DFT results

According to r²SCAN + defect scattering theory, Zr3Al intermetallic [Pm-3m] (remark: not checked against measurements) has a residual resistivity per at.% of excess Zr (dilute limit, with Zr on Al's site as the compensating defect) of 12.9 μΩ cm and a residual resistivity per at.% of excess Al (dilute limit, with Al on Zr's site as the compensating defect) of 32.2 μΩ cm. At the r²SCAN + defect scattering theory level, ZrAl [Cmcm] (remark: not checked against measurements) shows a residual resistivity per at.% of excess Zr (dilute limit, with Zr on Al's site as the compensating defect) of 39.2 μΩ cm and a residual resistivity per at.% of excess Al (dilute limit, with Al on Zr's site as the compensating defect) of 37.0 μΩ cm. At the PBEsol + defect scattering theory level, Zr2Si (zirconium silicide) [I4/mcm] (remark: not checked against measurements; this defect holds the excess only above a site fraction of about 2e-09 at 400 °C) shows a residual resistivity per at.% of excess Zr (dilute limit, with Zr on Si's site as the compensating defect) of 75.2 μΩ cm.